Computed values

crystal  space group  case  theory  remark  substitution energy E_sub [eV]
strontium hafnate  Pnma  Y at the Sr position, sublattice concentration 1/8  AM05  doubtful: it includes the strain energy of another functional's geometry  1.38